Calculated properties

Co12Dy2P7 (P-6, #174) by DFT-r2SCAN → Bader volume averaged over Dy sites 13.9 Å^3, Bader volume averaged over Co sites 10.3 Å^3, Bader volume averaged over P sites 13.8 Å^3
CaCl18Cs2Nb6 (R-3, #148) by r2SCAN+rVV10 → Bader volume averaged over Cs sites 34.6 Å^3, Bader volume averaged over Ca sites 13.4 Å^3, Bader volume averaged over Nb sites 13.8 Å^3, Bader volume averaged over Cl sites 27.3 Å^3
C13H12AgN3S2 (P-1, #2) by r2SCAN+rVV10 → Bader volume averaged over Ag sites 21.3 Å^3, Bader volume averaged over C sites 9.9 Å^3, Bader volume averaged over N sites 16.8 Å^3, Bader volume averaged over H sites 6.1 Å^3, Bader volume averaged over S sites 26.1 Å^3
FeIr6Zn (P4/mmm, #123) by DFT-r2SCAN → Bader volume averaged over Fe sites 8.9 Å^3, Bader volume averaged over Ir sites 15.5 Å^3, Bader volume averaged over Zn sites 9.2 Å^3
NaO3RaTl (C2/c, #15) by DFT-r2SCAN → Bader volume averaged over Na sites 8.3 Å^3, Bader volume averaged over Tl sites 18.1 Å^3, Bader volume averaged over Ra sites 27.5 Å^3, Bader volume averaged over O sites 16.0 Å^3
La2(SeO3)3 (Pnma) by DFT-r2SCAN → Bader volume averaged over La sites 17.8 Å^3, Bader volume averaged over Se sites 16.4 Å^3, Bader volume averaged over O sites 14.4 Å^3
MgPTe3 (C2/m, #12) by r2SCAN+rVV10 → Bader volume averaged over Mg sites 6.7 Å^3, Bader volume averaged over P sites 18.6 Å^3, Bader volume averaged over Te sites 42.4 Å^3
AcO20Pa9 (P-1, #2) by DFT-r2SCAN → Bader volume averaged over Ac sites 19.8 Å^3, Bader volume averaged over Pa sites 16.4 Å^3, Bader volume averaged over O sites 12.6 Å^3
AlPd4Sn3Y2 (P-4m2, #115) by DFT-r2SCAN → Bader volume averaged over Y sites 17.3 Å^3, Bader volume averaged over Pd sites 23.9 Å^3, Bader volume averaged over Al sites 10.6 Å^3, Bader volume averaged over Sn sites 22.3 Å^3
BBa3O7P (P63mc, #186) by DFT-r2SCAN → Bader volume averaged over Ba sites 24.0 Å^3, Bader volume averaged over B sites 1.8 Å^3, Bader volume averaged over P sites 2.8 Å^3, Bader volume averaged over O sites 16.3 Å^3
GaO2V (C2/m, #12) by r2SCAN+U → Bader volume averaged over Ga sites 15.7 Å^3, Bader volume averaged over V sites 7.5 Å^3, Bader volume averaged over O sites 11.4 Å^3
Mn2VGa (P4/mmm) by DFT-r2SCAN → Bader volume averaged over Mn sites 13.6 Å^3, Bader volume averaged over V sites 12.1 Å^3, Bader volume averaged over Ga sites 16.0 Å^3
GaGe3Hf2 (Amm2, #38) by DFT-r2SCAN → Bader volume averaged over Hf sites 14.4 Å^3, Bader volume averaged over Ga sites 16.9 Å^3, Bader volume averaged over Ge sites 20.0 Å^3
CaCl6LaRb (P-31c, #163) by r2SCAN+rVV10 → Bader volume averaged over Rb sites 29.2 Å^3, Bader volume averaged over Ca sites 13.1 Å^3, Bader volume averaged over La sites 21.0 Å^3, Bader volume averaged over Cl sites 38.0 Å^3
Ta3Zr4 (P6/mmm, #191) by DFT-r2SCAN → Bader volume averaged over Zr sites 18.9 Å^3, Bader volume averaged over Ta sites 23.7 Å^3
VMoNi4 (C2/m) by DFT-r2SCAN → Bader volume averaged over V sites 9.4 Å^3, Bader volume averaged over Mo sites 13.5 Å^3, Bader volume averaged over Ni sites 11.6 Å^3
In2Y6Zn (P-62m, #189) by DFT-r2SCAN → Bader volume averaged over Y sites 21.9 Å^3, Bader volume averaged over Zn sites 37.4 Å^3, Bader volume averaged over In sites 44.1 Å^3
V3WZr2 (R-3m, #166) by DFT-r2SCAN → Bader volume averaged over Zr sites 15.8 Å^3, Bader volume averaged over V sites 15.3 Å^3, Bader volume averaged over W sites 25.1 Å^3
AgBiPdS3 (P212121) by DFT-r2SCAN → Bader volume averaged over Ag sites 20.0 Å^3, Bader volume averaged over Bi sites 24.1 Å^3, Bader volume averaged over Pd sites 18.9 Å^3, Bader volume averaged over S sites 23.1 Å^3
AgCdCr4Se8 (F-43m, #216) by DFT-r2SCAN → Bader volume averaged over Ag sites 22.9 Å^3, Bader volume averaged over Cd sites 21.5 Å^3, Bader volume averaged over Cr sites 10.9 Å^3, Bader volume averaged over Se sites 27.8 Å^3
C4H11ClSi (Pna21, #33) by r2SCAN+rVV10 → Bader volume averaged over Si sites 4.5 Å^3, Bader volume averaged over C sites 14.1 Å^3, Bader volume averaged over H sites 7.2 Å^3, Bader volume averaged over Cl sites 31.4 Å^3
Au6YZn6 (Immm, #71) by DFT-r2SCAN → Bader volume averaged over Y sites 14.6 Å^3, Bader volume averaged over Au sites 21.7 Å^3, Bader volume averaged over Zn sites 12.0 Å^3
BLaPt3 (Imma, #74) by DFT-r2SCAN → Bader volume averaged over La sites 20.7 Å^3, Bader volume averaged over Pt sites 20.8 Å^3, Bader volume averaged over B sites 7.0 Å^3
IrO12Sc6 (R-3, #148) by DFT-r2SCAN → Bader volume averaged over Sc sites 8.5 Å^3, Bader volume averaged over Ir sites 10.6 Å^3, Bader volume averaged over O sites 12.8 Å^3